Task: estimate the rev-vdW-DF2//r²SCAN+rVV10 result for the reaction C4H11Si* → C4H9* + H2Si* at a full inhibitor layer of butylsilane (bound by SiH3(nBu) → SiC4H11* + ½ H2; 4.7 per nm²) on bare W(110) surface (1.48 nm² periodic slab model) (remark: r2SCAN+rVV10 missed its lab check on layers' densities and losses; a higher saddle may lie on the way).
Answer: barrier height 2.04 eV

Q: What does r²SCAN+rVV10 give for the reaction MoH(C5H5)2* + H2 → MoH2(C5H5)* + CpH on Cp2MoH2-exposed amorphous HfO₂ (6.7 OH·nm⁻²) carrying O-MoH(C₅H₅)₂* from reaction with O-H*, with H₂ released (1.19 nm² periodic slab model) (remark: not checked against measurements; a lower path may exist; one patch of a glass that a learned potential made; the reference surface relaxed to a lower form)?
A: The activation barrier from the adsorbed state is 1.85 eV and the ETS − E(separated reactants) is 1.74 eV.

Task: estimate the rev-vdW-DF2//r²SCAN+rVV10 result for the reaction Si-H* + MoO2(acac)2 → Si-MoO2(acac)* + Hacac (MoO2(acac)2 = bis(acetylacetonato)dioxomolybdenum) on H-terminated Si(100)-(2×1), one H per surface dimer atom (2.36 nm² periodic slab model) (remark: r2SCAN+rVV10 missed its lab check on barriers).
Answer: activation barrier from the adsorbed state 2.06 eV and ETS − E(separated reactants) 1.30 eV

Task: estimate the optB88-vdW//r²SCAN+rVV10 result for the reaction RuO4 → RuO3* + O* on Cu(100), with half a layer of Cl in fourfold hollows (c(2×2)) (1.01 nm² cell) (remark: r2SCAN+rVV10 missed its lab check on barriers; a higher saddle may lie on the way; other bonds change too; the saddle may be that of another motion).
Answer: activation barrier from the adsorbed state 0.71 eV and ETS − E(separated reactants) 0.34 eV

Task: estimate the optB88-vdW//r²SCAN+rVV10 result for the reaction MoO2(acac)* + H2 → MoHO2* + Hacac on amorphous Si3N4 with 4.3 NH2 and 4.3 NH per nm², carrying the product of N-H* + MoO2(acac)2 → N-MoO2(acac)* + Hacac (2.33 nm² periodic slab model) (remark: not checked against measurements; its edge-sharing tetrahedra may be unusually reactive; one patch of a glass that a learned potential made; the precursor's own reaction is doubtful; the reference surface relaxed to a lower form; the slab has a lower form).
Answer: activation barrier from the adsorbed state 1.39 eV, ETS − E(separated reactants) 1.31 eV, ΔE, separated reactants → adsorbed products 1.03 eV, reaction energy to the fully separated products, referenced to the separated reactants 1.47 eV and gaseous product desorption energy 0.44 eV

Task: estimate the ωB97M-V//r²SCAN+rVV10 result for the reaction Ru(acac)2(CO)2 → Ru(acac)2(CO)* + CO (Ru(acac)2(CO)2 = bis(acetylacetonato)dicarbonylruthenium) on amorphous Al2O3 with 7.2 OH per nm² (2.22 nm² cell) (remark: r2SCAN+rVV10 missed its lab check on barriers; a higher saddle may lie on the way; an unconfirmed saddle; one patch of a glass that a learned potential made; the slab has a lower form).
Answer: activation barrier from the adsorbed state 1.51 eV and ETS − E(separated reactants) -0.05 eV

Q: What does ωB97M-V//r²SCAN+rVV10 give for the reaction MoOCl3* + H2 → MoHOCl2* + HCl on a-WO₃:OH (4.1 nm⁻², W native-oxide model) after MoOCl₄ chemisorption, O-H* + MoOCl₄ → O-MoOCl₃* + HCl (1.46 nm² periodic slab model) (remark: not checked against measurements; one patch of a glass that a learned potential made; the precursor's own reaction is doubtful; the reference surface relaxed to a lower form)?
A: The activation barrier from the adsorbed state is 1.30 eV, the ETS − E(separated reactants) is 1.17 eV, the ΔE, separated reactants → adsorbed products is 0.38 eV, the reaction energy to the fully separated products, referenced to the separated reactants is 0.69 eV and the gaseous product desorption energy is 0.31 eV.

Task: estimate the optB88-vdW//r²SCAN+rVV10 result for the reaction [C5H7N2]* + Ru(tmm)(CO)3 → [C5H7N2]Ru(tmm)(CO)2* + CO (Ru(tmm)(CO)3 = tricarbonyl(trimethylenemethane)ruthenium) at a full inhibitor layer of 1,3-dimethylimidazol-2-ylidene (bound by IMe → C5H7N2* + ½ H2; 3.4 per nm²) on clean (100)-oriented TiN surface (1.78 nm² periodic slab model) (remark: not checked against measurements; from a constrained structure, not a true saddle; its electronic state is in doubt).
Answer: activation barrier from the adsorbed state 4.12 eV

Q: What does optB88-vdW//r²SCAN+rVV10 give for the reaction HfCp(OMe)3 → Hf(OMe)3* + C5H5* (HfCp(OMe)3 = (cyclopentadienyl)trimethoxohafnium) on bare C54 TiSi₂(001) surface (1.57 nm² periodic slab model) (remark: r2SCAN+rVV10 missed its lab check on barriers; a higher saddle may lie on the way; the saddle may be that of another motion; the slab has a lower form)?
A: The activation barrier from the adsorbed state is 0.56 eV and the ETS − E(separated reactants) is -2.84 eV.

Task: estimate the r²SCAN+rVV10 result for the reaction Si-H* + Ru(PhEt)(Et-chd) → Si-Ru(Et-chd)(PhEt·H)* (Ru(PhEt)(Et-chd) = (1-ethyl-1,4-cyclohexadiene)(ethylbenzene)ruthenium) on α-cristobalite SiO₂(101) (Si-H coverage 4.9 nm⁻²) (1.63 nm² periodic slab model) (remark: this method missed its lab check on barriers; a lower path may exist).
Answer: activation barrier from the adsorbed state 1.44 eV, ETS − E(separated reactants) 0.81 eV and highest energy barrier from a minimum lying on the path itself 1.64 eV

Task: estimate the HSE06-D3(BJ)//r²SCAN+rVV10 result for the reaction C2H5O* + H2 → EtOH + H* at a full inhibitor layer of ethanol (bound by EtOH + OH* → C2H5O* + H2O; 3.4 per nm²) on amorphous MoO3 with 4.1 OH per nm² (a model of molybdenum's native oxide) (1.46 nm² cell) (remark: r2SCAN+rVV10 missed its lab check on layers' densities and losses; one patch of a glass that a learned potential made).
Answer: activation barrier from the adsorbed state 1.67 eV, ETS − E(separated reactants) 1.52 eV, ΔE, separated reactants → adsorbed products 1.45 eV, reaction energy to the fully separated products, referenced to the separated reactants 1.57 eV and gaseous product desorption energy 0.13 eV

Task: estimate the rev-vdW-DF2//r²SCAN+rVV10 result for the reaction Ru(acac)3 → C15H20O6Ru* + H* (by C-H scission; Ru(acac)3 = tris(acetylacetonato)ruthenium) on bare Ru(0001) (1.57 nm² cell) (remark: r2SCAN+rVV10 missed its lab check on barriers; crowded by its periodic images; the adsorbed molecule has a nearly broken bond).
Answer: activation barrier from the adsorbed state 1.13 eV

Q: What does optB88-vdW//r²SCAN+rVV10 give for the reaction O-H* + Mo(PhEt)2 → O-Mo(PhEt)(PhEt·H)* (Mo(PhEt)2 = bis(ethylbenzene)molybdenum) on w-CoO(0001) with a bridging OH density of 5.7 × 10¹⁴ cm⁻² (Co native oxide model) (1.40 nm² periodic slab model) (remark: r2SCAN+rVV10 missed its lab check on barriers; a lower path may exist; this method nearly closes the oxide's gap)?
A: The activation barrier from the adsorbed state is 1.69 eV and the ETS − E(separated reactants) is 0.46 eV.

Q: What does rev-vdW-DF2//r²SCAN+rVV10 give for the reaction Ru(C6H6)(chd·H)* + H2 → RuH(C6H6)(chd·H)* + H* (with that H on an atom that held the fragment) on amorphous TiO₂ (4.1 OH per nm²) after chemisorption of Ru(C₆H₆)(chd) as O-Ru(C₆H₆)(chd·H)* at O-H* sites, with no ligand released (1.46 nm² periodic slab model) (remark: not checked against measurements; a lower path may exist; one patch of a glass that a learned potential made)?
A: The activation barrier from the adsorbed state is 1.19 eV and the ETS − E(separated reactants) is 1.09 eV.

Q: What does optB88-vdW//r²SCAN+rVV10 give for the reaction WF5* + H2 → WHF4* + HF on Cu₂O(100) with 5.6 bridging OH per nm² (a model of copper's native oxide), carrying the product of O-H* + WF₆ → O-WF₅* + HF (1.43 nm² periodic slab model) (remark: not checked against measurements; the path was followed in a higher electronic state)?
A: The activation barrier from the adsorbed state is 1.66 eV, the ETS − E(separated reactants) is 1.56 eV, the ΔE, separated reactants → adsorbed products is 1.22 eV and the gaseous product desorption energy is 0.48 eV.

Q: What does rev-vdW-DF2//r²SCAN+rVV10 give for the reaction Mo(PhEt)(PhEt·H)* + H2 → MoH(PhEt)(PhEt·H)* + H* (with that H on an atom that held the fragment) on a-Ta₂O₅ at 4.7 OH nm⁻² with surface-bound O-Mo(PhEt)(PhEt·H)* from the bis(ethylbenzene)molybdenum + O-H* step that moves H onto a PhEt ring (1.27 nm² periodic slab model) (remark: not checked against measurements; a higher saddle may lie on the way; a lower path may exist; includes a rearrangement of the surface; one patch of a glass that a learned potential made; the adsorbed and transition states count from slightly different forms of the surface; the precursor's own reaction is doubtful; the reference surface isn't in its lowest form; the slab has a lower form; the surface rearranged as it relaxed)?
A: The activation barrier from the adsorbed state is 1.51 eV.

Q: What does rev-vdW-DF2//r²SCAN+rVV10 give for the reaction Ru(dmbd)(CO)3 → C9H9O3Ru* + H* (by C-H scission, on the surface's metal atoms; Ru(dmbd)(CO)3 = tricarbonyl(2,3-dimethylbutadiene)ruthenium) on bare cubic-phase TaN(100) with a distortion (1.54 nm² periodic slab model) (remark: r2SCAN+rVV10 missed its lab check on barriers; a structure isn't fully relaxed; includes a rearrangement of the surface; its electronic state is in doubt; other bonds change too; the adsorbed molecule has a nearly broken bond; the ideal slab's distortion is peculiar to this cell)?
A: The activation barrier from the adsorbed state is 0.91 eV.